Computed values

1. aluminum nitride (AlN) [P6₃mc], phosphorus on the nitrogen sublattice at a threading edge dislocation with b = 1/3⟨11-20⟩, Burgers vector 1/3⟨11-20⟩, line along [0001], glide plane (1-100), core structure: 4 ring, one defect per 10.0 Å of line: DFT (r2SCAN) distance from P to its nearest atom (in the bulk, charge 0) 2.19 Å, Löwdin charge of P (in the bulk, charge 0) -0.51 e, relaxation volume (in the bulk, charge 0) 15.2 Å³